DFT results

Crystal  Space group  System  Functional  Remark  Density of electronic states g(E) within roughly 0.4 eV on either side of the Fermi level [states/eV per atom]
NbMo8  I4/mmm  neutral C interstitial, 27-atom cell  HSE06 hybrid DFT  -  0.467
triclinic Zr6NiSi5  No. 2  far pair  HISS  -  0.391
6H-BaRuO3  P63/mmc  -  vdW-DF2  -  0.676
NiAs-type nickel(II) sulfide  -  phosphorus substitutional on sulfur (PS), under -1.5% of biaxial strain in the (0001) plane, 5.56% P  DFT (PBEsol)  -  0.671
monoclinic FeAuSb4  No. 14  -  OFR2  -  0.564
rhombohedral TiNiAl5  No. 160  -  HSE06 hybrid DFT  -  0.388
triclinic TaW  No. 2  neutral interstitial nitrogen atom (N_i), 32-atom cell  vdW-DF  -  0.582
rhombohedral Mg2Ga  No. 155  -  DFT-LDA  doubtful  0.329
B7N5P2  R3m  Si substituting for B (site 5 of 7), 14.3% Si  HSE06 hybrid DFT  -  0.065
rhombohedral In3GaP2Sb2  No. 160  silicon substitutional on gallium (SiGa), 1 in 4  r²SCAN+SOC  -  0.148
monoclinic SnSi3CGe3  No. 6  -  HSE06 hybrid DFT  -  0.041
NbPt6Sn  P4/mmm  neutral H interstitial, 32-atom cell  r²SCAN+SOC  -  0.576
orthorhombic SrCu2O3  No. 65  zinc substitutional on copper (ZnCu), 1 in 12  r2SCAN meta-GGA  -  0.287
trigonal HfPtSe2Te2  No. 164  sulfur substitutional on tellurium (STe), 1 in 8  rVV10  -  0.212
orthorhombic Sc5SbBi4  No. 71  -  r2SCAN meta-GGA  -  0.179
chromium gallium carbide MAX phase  No. 194  -  DFT-LDA  -  0.914